DFT results

* orthorhombic copper germanium selenide (Cmc2₁): DFT-r2SCAN unit-cell parameter a 11.72 Å, lattice parameter b 6.790 Å, cell length c 6.499 Å
* tetragonal Pd₅AuIn₂ (I4/mmm): DFT-r2SCAN unit-cell parameter a 5.800 Å, cell length c 7.797 Å
* orthorhombic HfZr₂PtAu₂Al₃ (Amm2): DFT-r2SCAN unit-cell parameter a 4.100 Å, lattice parameter b 11.66 Å, cell length c 6.796 Å, volumetric mass density 10.53 g cm⁻³, average nearest-neighbour interatomic distance 2.669 Å, average distance from Zr to its 15 nearest neighbors 3.165 Å
* hexagonal Cr₄AuGaC₂ (P6̄m2), selenium incorporated on the carbon sublattice, 1 in every 8 substituted: DFT-r2SCAN (remark: doubtful) unit-cell parameter a 3.014 Å, cell length c 12.80 Å, ⟨d⟩ from the doped site to its 6 NNs 2.326 Å, relative change in volume per atom 11.18 %
* orthorhombic Hf₆In₅Sb (Cmmm): DFT-r2SCAN unit-cell parameter a 4.410 Å, lattice parameter b 13.32 Å, cell length c 8.766 Å
* trigonal In₂AlN₃ (P3m1), carbon incorporated on the nitrogen sublattice (site 2 of 6), 1 in every 18 substituted: DFT-r2SCAN unit-cell parameter a 3.387 Å, cell length c 16.78 Å, ⟨d⟩ from the doped site to its 4 NNs 2.141 Å, relative change in volume per atom 0.326 %
* orthorhombic Ba₂CuGa₇ (Cmm2), germanium incorporated on the gallium sublattice (site 1 of 5), 1 in every 21 substituted: DFT-r2SCAN unit-cell parameter a 6.355 Å, lattice parameter b 6.352 Å, cell length c 10.80 Å, ⟨d⟩ from the doped site to its 5 NNs 2.682 Å, relative change in volume per atom -0.074 %
* tetragonal TaCu₃ (P4/mmm): DFT-r2SCAN unit-cell parameter a 2.837 Å, cell length c 6.521 Å